DFT results

* PdSi in Pnma, (001) surface, MnP-type structure, axes b < a < c, 18.4 Å slab, with a stepped cut in a cell of 6.56 × 6.56 Å at 116°, for the Si atom 0.31 Å below the outermost atom: r2SCAN Bader charge 0.34 e, shortest Si-Si distance 2.348 Å
* hexagonal MoP (molybdenum monophosphide) in #187, (0001) surface plane, WC-type structure, 15.9 Å slab, cut between atomic planes 1.59 Å apart, with P outermost on one side and Mo on the other, reconstructed in a cell of 6.47 × 6.47 Å at 60°, on the side cut with P outermost, for the Mo atom 1.56 Å below the outermost atom: r2SCAN Bader charge 0.78 e, shortest Mo-P distance 2.431 Å
* cubic BeTe (beryllium telluride) in #216, (111) surface plane, one face of a slab cut with steps, 19.6 Å thick, lateral cell 8.01 by 8.01 Å, included angle 60°, Be lying 2.08 Å under that face's outermost atom: r2SCAN (remark: may depend on the slab's thickness) Bader charge 1.49 e, shortest Be-Be distance 2.081 Å
* AuSn in P63/mmc, (10-10) surface, NiAs-type structure, 18.9 Å slab, cut between atomic planes 1.26 Å apart, with Sn outermost on both sides, reconstructed in a cell of 4.36 × 11.21 Å, for the Au atom 1.14 Å below the outermost atom: r2SCAN Bader charge -0.68 e, shortest Au-Sn distance 2.786 Å